IrLiS<sub>2</sub> (P-3m1) | GGA-PBEsol (remark: doubtful) | m<sub>e</sub>*: 0.42 m_e